Computed values

As2O3 [P321]; r²SCAN+D4; crystal density: 3.68 g/cc; vs experiment: As2O3 (cubic, Fd-3m): density 3.87 g/cm³
WTi4C5 [R-3m]; DFT (r2SCAN); crystal density: 7.11 g/cc; formation energy ΔEcp relative to the most competing phases: 45 meV per atom; cohesive energy: 7.27 eV atom⁻¹; density of states at the Fermi level: 0.20 per eV per atom
epsilon-FeSi [P213], no spin; DFT (r2SCAN); crystal density: 6.53 g/cc; cohesive energy: 4.94 eV atom⁻¹; vs experiment: FeSi (ε (cubic), P213): density 6.2 g/cm³ (300 K)
Mn2AgTlTe4 [I-4]; r²SCAN+rVV10; crystal density: 5.96 g/cc; cohesive energy: 3.13 eV atom⁻¹
CuYS2 [P21/c]; DFT-PBE; crystal density: 4.80 g/cc; formation energy ΔEcp relative to the most competing phases: 5 meV per atom; cohesive energy: 4.85 eV atom⁻¹
Ti2LaBaO6 [Fm-3m]; DFT (r2SCAN); crystal density: 6.24 g/cc; cohesive energy: 6.71 eV atom⁻¹; density of states at the Fermi level: 0.27 per eV per atom
BeScNS [P63mc]; r²SCAN+rVV10; crystal density: 3.13 g/cc; formation energy ΔEcp relative to the most competing phases: 135 meV per atom; cohesive energy: 5.68 eV atom⁻¹
Ti3C2F2 [P-3m1]; r²SCAN+rVV10; crystal density: 4.48 g/cc; formation energy ΔEcp relative to the most competing phases: -27 meV per atom; cohesive energy: 6.61 eV atom⁻¹; density of states at the Fermi level: 0.27 per eV per atom
Zr3Pt3Sb4 [I-43d]; r²SCAN+rVV10; crystal density: 10.72 g/cc; formation energy ΔEcp relative to the most competing phases: 37 meV per atom; cohesive energy: 5.66 eV atom⁻¹
LiNi2H3 [P-3m1]; DFT (r2SCAN); crystal density: 5.39 g/cc; formation energy ΔEcp relative to the most competing phases: 84 meV per atom; cohesive energy: 3.14 eV atom⁻¹; density of states at the Fermi level: 0.26 per eV per atom
LiBH4 phase III; DFT-PBE; crystal density: 0.70 g/cc; formation energy ΔEcp relative to the most competing phases: 20 meV per atom; cohesive energy: 3.14 eV atom⁻¹; vs experiment: LiBH4 (Pnma): density 0.666 g/cm³
VCrNaF6 [P42nm]; DFT-PBE; crystal density: 3.50 g/cc; formation energy ΔEcp relative to the most competing phases: 53 meV per atom; cohesive energy: 4.60 eV atom⁻¹; density of states at the Fermi level: 0.43 per eV per atom
Ga2IrHf [Cmcm]; DFT (r2SCAN); crystal density: 12.93 g/cc; cohesive energy: 5.49 eV atom⁻¹; density of states at the Fermi level: 0.34 per eV per atom
NaCoSnO4 [P21/c]; DFT (r2SCAN); crystal density: 6.03 g/cc; formation energy ΔEcp relative to the most competing phases: 42 meV per atom; cohesive energy: 4.59 eV atom⁻¹
LiVMoCl6 [P312]; r²SCAN+U; crystal density: 2.94 g/cc; formation energy ΔEcp relative to the most competing phases: 42 meV per atom
Cd3Hg4Gd [Im-3m]; DFT (r2SCAN); crystal density: 11.34 g/cc; formation energy ΔEcp relative to the most competing phases: 54 meV per atom; cohesive energy: 1.30 eV atom⁻¹; density of states at the Fermi level: 0.41 per eV per atom
Tm3S4 [Pm-3m]; DFT-PBE; crystal density: 6.69 g/cc; density of states at the Fermi level: 0.20 per eV per atom
Sc2NiIr5B [I4mm]; DFT (r2SCAN); crystal density: 14.82 g/cc; cohesive energy: 6.83 eV atom⁻¹; density of states at the Fermi level: 0.46 per eV per atom
Cu2TiMg [I4/mmm]; DFT (r2SCAN); crystal density: 5.72 g/cc; formation energy ΔEcp relative to the most competing phases: 62 meV per atom; cohesive energy: 3.61 eV atom⁻¹; density of states at the Fermi level: 0.61 per eV per atom
Mg2Zr5O12 [P1]; DFT (r2SCAN); crystal density: 5.26 g/cc; formation energy ΔEcp relative to the most competing phases: 32 meV per atom; cohesive energy: 7.02 eV atom⁻¹
MoHfI7 [C2/m]; r²SCAN+rVV10; crystal density: 5.61 g/cc; formation energy ΔEcp relative to the most competing phases: 6 meV per atom; cohesive energy: 3.27 eV atom⁻¹
CrN [R-3m]; DFT (r2SCAN); crystal density: 6.14 g/cc; formation energy ΔEcp relative to the most competing phases: 24 meV per atom; cohesive energy: 4.98 eV atom⁻¹; vs experiment: CrN (cubic, Fm-3m): density 6.14 g/cm³ (theoretical density); CrN (rock-salt, Fm-3m): cohesive energy 5.15 eV per atom
RuCaO3 [Pnma]; DFT (r2SCAN); crystal density: 5.54 g/cc; cohesive energy: 5.46 eV atom⁻¹; density of states at the Fermi level: 0.369 per eV per atom
Sc3NiAl3Si2 [P-62m]; DFT-PBE; crystal density: 3.67 g/cc; formation energy ΔEcp relative to the most competing phases: -39 meV per atom; cohesive energy: 4.80 eV atom⁻¹; density of states at the Fermi level: 0.45 per eV per atom
PdCl2 [C2/m], ISPIN = 1; r²SCAN+rVV10; crystal density: 4.29 g/cc; cohesive energy: 3.01 eV atom⁻¹; vs experiment: PdCl2 (phase not stated): cohesive energy 2.83 eV per atom (heats of formation); PdCl2 (rhombic, Pnnm): density 4 g/cm³
perovskite CoDyO3; DFT (r2SCAN); crystal density: 8.80 g/cc; formation energy ΔEcp relative to the most competing phases: -25 meV per atom
NaKTe [Pnma]; DFT-PBE; crystal density: 3.01 g/cc; formation energy ΔEcp relative to the most competing phases: -27 meV per atom; cohesive energy: 2.47 eV atom⁻¹
Lu2Ge3O6N2 [C2/m]; DFT-PBE; crystal density: 7.51 g/cc; formation energy ΔEcp relative to the most competing phases: 126 meV per atom; cohesive energy: 5.59 eV atom⁻¹
FeCoLa2O6 [R-3]; DFT (r2SCAN); crystal density: 7.07 g/cc; formation energy ΔEcp relative to the most competing phases: -10 meV per atom; cohesive energy: 6.12 eV atom⁻¹
Fe2RbCl2F5 [P4/mbm]; r²SCAN+rVV10; crystal density: 3.37 g/cc; formation energy ΔEcp relative to the most competing phases: 18 meV per atom; cohesive energy: 4.15 eV atom⁻¹
WZnPb2O6 [R-3]; DFT (r2SCAN); crystal density: 9.88 g/cc; formation energy ΔEcp relative to the most competing phases: 47 meV per atom; cohesive energy: 4.99 eV atom⁻¹
LuZnF5 [P2/c]; DFT-PBE; crystal density: 5.99 g/cc; formation energy ΔEcp relative to the most competing phases: 64 meV per atom; cohesive energy: 4.80 eV atom⁻¹